Simulation summary

MoSSe, sheet
functional: GGA-PBEsol
lowest optical phonon at the zone centre (negative if imaginary): 159.0 cm⁻¹

Ga2YN3 [#8]
functional: PET-MAD-S 1.6 (machine-learned potential)
lowest optical phonon at the zone centre (negative if imaginary): 89.57 cm⁻¹

SiC [#166]
functional: LDA
lowest optical phonon at the zone centre (negative if imaginary): 193.2 cm⁻¹

ordered Cd0.25Zn0.75S0.5Se0.5 [#156]
functional: Stillinger-Weber (force field)
lowest optical phonon at the zone centre (negative if imaginary): 52.94 cm⁻¹

wurtzite InAs [P63mc], +0.5% biaxial strain in the (0001) plane
functional: GFN1-xTB (tight binding)
lowest optical phonon at the zone centre (negative if imaginary): 15.71 cm⁻¹

Mo3Nb [#65]
functional: GGA-PBE
lowest optical phonon at the zone centre (negative if imaginary): 105.8 cm⁻¹

B1 ScS, (110) in-plane biaxial strain of +1.5%, no out-of-plane cell relaxation
functional: PET-OMAD-S (machine-learned potential)
lowest optical phonon at the zone centre (negative if imaginary): 305.1 cm⁻¹

InCuO [Aem2]
functional: MACE-MPA-0 (machine-learned potential)
lowest optical phonon at the zone centre (negative if imaginary): -41.16 cm⁻¹

PbSi3 [#156]
functional: vdW-DF-C09
lowest optical phonon at the zone centre (negative if imaginary): 45.49 cm⁻¹

cubic HfO2 [Fm-3m]
functional: GGA-PBEsol
remark: doubtful
lowest optical phonon at the zone centre (negative if imaginary): 258.3 cm⁻¹

Co3Nb [#221], in the unit cell of NbRu3
functional: GGA-PBE
lowest optical phonon at the zone centre (negative if imaginary): 104.8 cm⁻¹

CuAu-ordered In0.5Ga0.5P [#115]
functional: GGA-PBE
lowest optical phonon at the zone centre (negative if imaginary): 80.82 cm⁻¹

Mo7TaN8 [#156]
functional: PET-OMat-S (machine-learned potential)
lowest optical phonon at the zone centre (negative if imaginary): -62.91 cm⁻¹

ScInNP [#156], +1.5% isotropic strain within the (0001) plane
functional: PET-OMAD-S (machine-learned potential)
lowest optical phonon at the zone centre (negative if imaginary): 93.17 cm⁻¹

AlBP2 [#115]
functional: GGA-PBE
lowest optical phonon at the zone centre (negative if imaginary): 195.5 cm⁻¹

SnGe4Si [#156], (11-20) in-plane biaxial strain of -2.25%, no out-of-plane cell relaxation
functional: GFN1-xTB (tight binding)
lowest optical phonon at the zone centre (negative if imaginary): 26.77 cm⁻¹

Fe3Si [#221], in the unit cell of Fe3Ge
functional: GGA-PBE
lowest optical phonon at the zone centre (negative if imaginary): 188.8 cm⁻¹

SnIn3 [#65], +1.5% isotropic strain within the (010) plane
functional: PET-OMAD-S (machine-learned potential)
remark: doubtful: it relaxed to a cell whose proportions differ from the given one's by over 8%
lowest optical phonon at the zone centre (negative if imaginary): 25.16 cm⁻¹

SnO2 [P3221]
functional: GGA-PBE
lowest optical phonon at the zone centre (negative if imaginary): 95.04 cm⁻¹

AlGa2N3 [#156]
functional: LDA
lowest optical phonon at the zone centre (negative if imaginary): 123.0 cm⁻¹
mean electronic relative permittivity: 5.253
long-wavelength refractive index (mean over directions): 2.292
birefringence (extraordinary less ordinary index): -0.005

ordered Cd0.5Hg0.5Se [#115]
functional: GGA-PBEsol
lowest optical phonon at the zone centre (negative if imaginary): 25.74 cm⁻¹

tetragonal TiBaO3 [#99]
functional: LDA
lowest optical phonon at the zone centre (negative if imaginary): -99.25 cm⁻¹

IrMnTi2 [#123]
functional: GGA-PBE
lowest optical phonon at the zone centre (negative if imaginary): 161.2 cm⁻¹

La2YAlO6 [R-3]
functional: SevenNet-l3i5 (machine-learned potential)
lowest optical phonon at the zone centre (negative if imaginary): 86.94 cm⁻¹

Al5Cu4Co3 [#35]
functional: PET-OMat-S (machine-learned potential)
lowest optical phonon at the zone centre (negative if imaginary): -43.51 cm⁻¹

CdGeNSb [#156], in the unit cell of CdTiNSb
functional: PET-OMat-S (machine-learned potential)
lowest optical phonon at the zone centre (negative if imaginary): 56.30 cm⁻¹

ordered BaZr0.5Ti0.5O3 [#38], -1% isotropic strain within the (100) plane
functional: PET-MAD-S 1.6+D3(BJ) (machine-learned potential)
lowest optical phonon at the zone centre (negative if imaginary): 96.59 cm⁻¹

B2 ScAl [Pm-3m], +4.5% biaxial strain in the (111) plane, other dimensions held
functional: GGA-PBEsol
lowest optical phonon at the zone centre (negative if imaginary): 234.6 cm⁻¹

ordered Ga0.625Al0.375Te [#156]
functional: PET-MAD-S 1.6+D3(BJ) (machine-learned potential)
lowest optical phonon at the zone centre (negative if imaginary): 12.18 cm⁻¹

Al3Ag3Ni2 [#99]
functional: MACE-MPA-0 (machine-learned potential)
lowest optical phonon at the zone centre (negative if imaginary): 70.87 cm⁻¹

W3V2Zr [#65]
functional: SevenNet-l3i5 (machine-learned potential)
lowest optical phonon at the zone centre (negative if imaginary): 28.78 cm⁻¹

half-Heusler BiNiLu [#216]
functional: GGA-PBE
lowest optical phonon at the zone centre (negative if imaginary): 124.3 cm⁻¹